Computed values

[rev-vdW-DF2//r2SCAN+rVV10] hydroxylated (101) face of α-cristobalite (SiO2) bearing 4.9 Q³ silanols per nm², etch step (*NH)SiF3 + HCl(g) → *NH2 + SiClF3(g) (HCl breaking the last Si-N back bond), cell area 1.63 nm² (remark: r2SCAN+rVV10 missed its lab check on barriers; a higher saddle may lie on the way; the reference surface relaxed to a lower form; the saddle covers only a later part of the step; the saddle covers only part of the step): backward activation energy Ea,b (adsorbed products as reference) = 0.13 eV
[r2SCAN+rVV10] amorphous Si3N4 with 4.3 NH2 and 4.3 NH per nm², etch step (*N)3Si(NH2) + HF(g) + HF(g) → (*N)3SiF + HF(g) + NH3(g) (HF replacing NH2, with a second HF as the proton's relay), four-coordinate silicon site, initial bond distances to nitrogen 1.73, 1.73, 1.79 and 1.79 Å, 1.16 nm² cell (remark: this method missed its lab check on barriers; a higher saddle may lie on the way; its edge-sharing tetrahedra may be unusually reactive; one patch of a glass that a learned potential made; one site of one small amorphous model; the saddle covers only a later part of the step; the saddle covers only part of the step; the surface is metastable, as it has a lower form): transition-state energy relative to the adsorbed products = 0.92 eV
[r2SCAN+rVV10] clean m-HfO2(-111), etch step *HfBr + HBr(g) → *HfBr-Br + H (on 1 O), where Br is shared with Hf (HBr splitting its H-Br bond; once the site has reacted with 1 HBr), 1.31 nm² supercell (remark: not checked against measurements; the product isn't quite the equation's; the saddle may be that of another motion): Ea,rev (from an intermediate) = 0.70 eV
[RPBE//r2SCAN+rVV10] Ge(100)-(2×1):F with one F per dimer atom, etch step (*Ge)GeF3 + HF(g) → *GeH + GeF4(g) (HF breaking the last Ge-Ge back bond; once the site has reacted with 2 F2), cell area 1.28 nm² (remark: r2SCAN+rVV10 missed its lab check on barriers; may include the relief of strain in an etched pit; other bonds change too): backward activation energy Ea,b (adsorbed products as reference) = 1.90 eV